Simulation summary

When the third intermediate in the aqueous cleavage of the Ge-O bond of Ge(OH)F2-OSiH3 (a cluster model of SiGe's oxide) by acid hydrolysis with H3O⁺ (3 further explicit waters, etchant at 1 mol/L, associative path; at this point: adduct) is calculated with B3LYP-D4/C-PCM, the d(Ge–O) for the bond to the leaving group is 1.994 angstrom.
We ran B3LYP-D4/C-PCM on the first transition state for H2O2 with an intact O-O bond cleaving the Ge-O linkage of Ge(OGeH3)2(OH)-OGeH3, a GeO2 cluster model, in aqueous solution (3 further explicit waters, etchant at 1 mol/L, associative path; at this point: Ge-O forms and 2 H transfers) and found that its d(Ge–O) for the bond to the leaving group is 1.824 angstrom, its magnitude of the imaginary vibrational frequency is 617 cm⁻¹, its length of the forming Ge–O bond is 2.021 angstrom and its attack angle relative to the bond to the leaving group is 84 degrees.
When the second transition state in the aqueous cleavage of the Ge-O bond of Ge(OH)3-OSiH3 (a cluster model of SiGe's oxide) by HF2⁻ (4 further explicit waters, etchant at 1 mol/L, associative path; at this point: Ge-O breaks and H transfer) is calculated with B3LYP-D4/C-PCM, the d(Ge–O) for the bond to the leaving group is 2.224 angstrom and the magnitude of the imaginary vibrational frequency is 60 cm⁻¹.